compound	symmetry	functional	remark	enthalpy of mixing ΔH_mix from the R-3m end members ScAlN2 and GaAlN2 [meV per atom]
monoclinic Sc2GaAl3N6	C2/m	PBE0	doubtful: it includes the strain energy of another functional's geometry	5.273